Computed values

At the ωB97M-V/SMD//B3LYP-D4 level, the second transition state in the aqueous cleavage of the Ge-O bond of Ge(OH)3-OSiH3 (a cluster model of SiGe's oxide) by HF2⁻ with NH4⁺ (3 further explicit waters, etchant at 1 mol/L, its parts already together, associative path; at this point: H transfer) shows a WBI of the Ge–O bond to the leaving group of 0.44, an intrinsic atomic orbital partial charge on the central germanium atom of 1.77 e and an IAO atomic charge on the departing O atom of -0.91 e. According to ωB97M-V/SMD//B3LYP-D4, the fifth transition state in the aqueous cleavage of the Ge-O bond of Ge(OH)3-OSiH3 (a cluster model of SiGe's oxide) by two HF (3 further explicit waters, etchant at 1 mol/L, its parts already together, associative path; at this point: Ge-O breaks) has a WBI of the Ge–O bond to the leaving group of 0.09, an intrinsic atomic orbital partial charge on the central germanium atom of 1.81 e and an IAO atomic charge on the departing O atom of -0.90 e. According to ωB97M-V/SMD//B3LYP-D4, the third transition state in the aqueous cleavage of the Ge-O bond of Ge(OH)3-OSiH3 (a cluster model of SiGe's oxide) by HCl (3 further explicit waters, etchant at 1 mol/L, its parts already together, associative path; at this point: Ge-O breaks) has a WBI of the Ge–O bond to the leaving group of 0.18, an intrinsic atomic orbital partial charge on the central germanium atom of 1.60 e and an IAO atomic charge on the departing O atom of -0.88 e. According to ωB97M-V/SMD//B3LYP-D4, the first intermediate in the aqueous cleavage of the Ge-O bond of Ge(OH)2F-OGe(OH)3 (a cluster model of GeO2) by HF with H3O⁺ (3 further explicit waters, etchant at 1 mol/L, its parts already together, associative path; at this point: adduct) has a WBI of the Ge–O bond to the leaving group of 0.69, an intrinsic atomic orbital partial charge on the central germanium atom of 1.82 e and an IAO atomic charge on the departing O atom of -0.93 e. At the ωB97M-V/SMD//B3LYP-D4 level, the transition state of the first step in aqueous-phase Ge-O cleavage of the GeO2 model compound GeCl(OH)2-OGeH3 by H2O (3 further explicit waters, in pure water, associative path; at this point: Ge-O forms) shows a WBI of the Ge–O bond to the leaving group of 0.74, an intrinsic atomic orbital partial charge on the central germanium atom of 1.59 e, an IAO atomic charge on the departing O atom of -0.91 e and a Wiberg bond index of the forming Ge–O bond of 0.18. At the ωB97M-V/SMD//B3LYP-D4 level, the second saddle point along the reaction path for Ge–O bond rupture by HCl in water-solvated Ge(OH)3-OGe(OH)3 (cluster model for GeO2) (3 further explicit waters, etchant at 1 mol/L, its parts already together, associative path; at this point: H transfer) shows a WBI of the Ge–O bond to the leaving group of 0.48, an intrinsic atomic orbital partial charge on the central germanium atom of 1.62 e and an IAO atomic charge on the departing O atom of -0.85 e. At the ωB97M-V/SMD//B3LYP-D4 level, the first intermediate in the aqueous cleavage of the Ge-O bond of Ge(OH)3-OSiH3 (a cluster model of SiGe's oxide) by HF2⁻ with NH4⁺ (3 further explicit waters, etchant at 1 mol/L, its parts already together, associative path; at this point: adduct) shows a WBI of the Ge–O bond to the leaving group of 0.60, an intrinsic atomic orbital partial charge on the central germanium atom of 1.76 e, an IAO atomic charge on the departing O atom of -1.02 e and a Wiberg index of the Ge–F bond just formed of 0.41. According to ωB97M-V/SMD//B3LYP-D4, the first intermediate in the aqueous cleavage of the Ge-O bond of GeCl3-OGeH3 (a cluster model of GeO2) by HF (3 further explicit waters, etchant at 1 mol/L, associative path; at this point: adduct) has a WBI of the Ge–O bond to the leaving group of 0.72, an intrinsic atomic orbital partial charge on the central germanium atom of 1.31 e, an IAO atomic charge on the departing O atom of -0.89 e and a Wiberg index of the Ge–F bond just formed of 0.46.